First-principles data

Formula & Space group & System & Method & Remark & Result \\
\hline
tetragonal rutile stannic oxide & - & point defect Hf_Sn, ground-state configuration in each charge state & r2SCAN & not checked against measurements & relaxation volume (charge 0) 1.7 Å³; slope of the formation energy with tensile biaxial strain in the (001) plane (charge 0) -25 meV/%; slope of the formation energy with tensile strain under uniaxial stress along [100] (charge 0) -5 meV/% \\
β-Si3N4(0001) surface terminated with 6.0 NH2 and 6.0 NH per nm² & - & band of the symmetric N-H stretch of NH2 bonded to Hf and Si (one mode per cell) at the reacting site after the step N-H* + Hf(NEtMe)4 → N-Hf(NEtMe)3* + HNEtMe, 1.5 nm² surface cell & r2SCAN+rVV10 & such values missed their lab check in r2SCAN+rVV10; the product may have lower forms & harmonic wavenumber 3443 cm-1; anharmonic wavenumber (Morse estimate) 3285 cm-1; harmonic wavenumber with D in place of H 2491 cm-1 \\
Y-doped polar orthorhombic ZrO2 (Pca2₁) with Y on 6.25% of cation sites and charge-compensating vacancies on 1.56% of O sites & - & zero external stress, random alloy modelled by one Zr30Y2O63 SQS & r2SCAN & - & mean static permittivity (at fixed strain) 26.0; mean optical permittivity 4.94; static permittivity along the long axis a (at fixed strain) 21.7; static permittivity along b (at fixed strain) 27.4; static permittivity along the polar axis c (at fixed strain) 29.0 \\
the asymmetric 48.2° grain boundary (5 -7 1)/(-1 -1 1) (Σ15) in L12 Al3Sc & - & - & r2SCAN + Landauer transport & this method missed its lab check on pure metals' clean boundaries & specific resistance 1.98 fΩ m²; mean electron reflection probability (incident from the (5 -7 1) grain) 53.4 %; mean electron reflection probability (incident from the (-1 -1 1) grain) 51.4 %; Landauer conductance per area 0.2644 ×10¹⁵ S/m² \\
In-Ga-Zn oxide (amorphous, 10:1:1 metal atomic ratio) & - & O atom (bonded to 3 In; 3.36 Å from the defect) at an O vacancy holding one H (charge -1; as H on metal; the missing O was bonded to 3 In and 1 Zn; nearest metals In at 1.7 Å, In at 2.0 Å, In at 2.3 Å, In at 3.5 Å and In at 3.9 Å) & LAK on r2SCAN geometries & such values missed their lab check; a learned potential made the glass; it may ionize in a larger cell; metals trap two of the electrons, and in HSE06 such forms are almost never as stable as charge +1 & quadrupole coupling C_Q of ¹⁷O 5.52 MHz \\
bimolecular gas-phase exchange ZrCl4 + AlH(CH3)2 → ZrHCl3 + Al(CH3)2Cl & - & - & ωB97X-D3(BJ) & - & Zr-Cl distance (reacting bond in the first reactant) 2.31 Å; Zr-Cl Mayer bond order (reacting bond in the first reactant) 1.12; Hirshfeld charge on the Zr in the first reactant 0.63 e; Al-H distance (reacting bond in the second reactant) 1.59 Å; Al-H Mayer bond order (reacting bond in the second reactant) 0.94; Hirshfeld charge on the Al in the second reactant 0.55 e \\
HF + Sc(OH)2(NHSc(OH)2(H2O))(H2O) → Sc(OH)2(NH2)(H2O) + ScF(OH)2(H2O) in aqueous solution & - & un-ionized molecules at 1 M in pure water, without explicit solvation & DLPNO-CCSD(T)/CBS//B3LYP-D4 plus ωB97M-V/SMD solvation & checked against only a few measurements; the continuum hydrates HF too weakly & Gibbs energy of reaction at 25 °C -110.7 kJ/mol \\
tetragonal PbTiO3 & P4mm & Ni on Pb's site & r2SCAN with HSE06 band edges + a polaron self-interaction correction & this method missed its lab check on levels & zero phonon line (electron capture at charge +1) 2.06 eV; relaxation energy (electron capture at charge +1) 0.70 eV; mean phonon energy (electron capture at charge +1) 64 meV; lower bound on the Huang Rhys factor (electron capture at charge +1) 11.0; classical barrier to nonradiative capture (electron capture at charge +1) 0.66 eV; emission width at 300 K (electron capture at charge +1) 0.54 eV \\
O-covered Mo(110) (0.50 ML, threefold sites, 2×1) & - & C atom (bonded to 3 H and Al, and to Mo of the surface) of intact adsorbed AlMe3, at a coverage of 0.89/nm² & r2SCAN ΔSCF on r2SCAN+rVV10 geometries & not checked against measurements; at best metastable, as a reacted form is lower & core-level C 1s binding-energy shift (relative to C bonded to 3 H and Al in gaseous AlMe3, after adding the adsorbate-free surface's work function) -1.01 eV; initial-state part of the C 1s shift (relative to C bonded to 3 H and Al in gaseous AlMe3, after adding the adsorbate-free surface's work function) 1.93 eV; final-state (screening) part of the C 1s shift (relative to C bonded to 3 H and Al in gaseous AlMe3, after adding the adsorbate-free surface's work function) -2.94 eV \\
near-interface Si dangling bond (back bonds: 2 Si, 1 O) in Al2O3 on Si(001) & - & 0.6 Å into the Si from interface 1, the upper (001) face of Si against Al2O3, total charge 0, reaction: Si• + H2O → Si-OH + H & RPBE & one path at one site in one model; the released atom ends up bonded, not free; an end point may not be fully relaxed; more than one step, with one saddle converged; the path dips below its start; not checked against measurements & forward barrier 0.25 eV \\
a 5-atom Au cluster on W(110) & - & lowest form found, unreacted with the surface & RPBE & the same calculation in r2SCAN+rVV10 missed its lab check & binding energy per atom against isolated adatoms (positive if bound) -0.07 eV; energy per atom relative to the bulk metal -0.66 eV; binding energy per atom against free atoms (positive if bound) 3.12 eV; energy to split into adsorbed clusters of 3 and 2 atoms -0.12 eV \\
adsorbate-free monoclinic ZrO2(-111) & - & etch step COF2(g) → COF (on 1 O and 1 Zr) + F (on 1 Zr) (COF2 breaking its C-F bond), cell area 1.33 nm² & HSE06-D3(BJ)//r2SCAN+rVV10 & not checked against measurements & adsorption energy before reaction (negative if bound) -0.60 eV; reaction energy (from the separated reactants to the product) -3.01 eV \\